Simulation summary

Q: What does RPBE//r²SCAN+rVV10 give for the etch step COF2(g) → COF (on 2 Si) + F (on 1 Si) (COF2 breaking its C-F bond) on bare Si(100), with buckled dimers (p(2×2)) (1.18 nm² cell) (remark: not checked against measurements; the adsorbed state is a chemically bound adduct; the path starts from an adduct)?
A: The adsorption energy of the reactant in the initial state, negative when bound is -0.77 eV.

Q: What does RPBE//r²SCAN+rVV10 give for the reaction (O)2ZrCl2* + H2O → (O)2ZrCl(OH)* + HCl (co-reactant's ligand exchange; following O-H* + ZrCl4 → O-ZrCl3* + HCl and then O-H* + O-ZrCl3* → (O)2ZrCl2* + HCl; the grafted Zr is bonded to two O and one OH of the surface) on a-SiO₂ surface with an areal OH density of 4.1 × 10¹⁴ cm⁻² (computational cell spanning 1.45 nm^2) (remark: not checked against measurements; includes a rearrangement of the surface; one patch of a glass that a learned potential made)?
A: The pre-reaction adsorption energy (negative = energetically favorable) is -0.89 eV.

Q: What does RPBE//r²SCAN+rVV10 give for the etch step (*Ge)2(*GeH)GeI + I(g) → (*Ge)2GeI2 + *GeH• (I• breaking the Ge-Ge dimer bond) on Ge(100)-(2×1), with one H on each dimer atom (1.28 nm² cell) (remark: not checked against measurements; the radical is already chemically bound; without the halogen atom's spin-orbit coupling)?
A: The adsorption energy of the reactant in the initial state, negative when bound is -0.42 eV.

Task: estimate the HSE06-D3(BJ)//r²SCAN+rVV10 with a ωB97M-V cluster correction result for the etch step (*N)2(*NH)SiCl + HF(g) → (*N)(*NH)SiClF + *NH (HF breaking the Si-N back bond (to *N)) on β-Si₃N₄(0001) with a mixed termination of 6.0 NH₂ nm⁻² and 6.0 NH nm⁻² (lateral cell size: 1.50 nm²) (remark: not checked against measurements).
Answer: energy of adsorption before reaction (negative = favourable) -0.77 eV and reaction energy from separated reactants to product 0.24 eV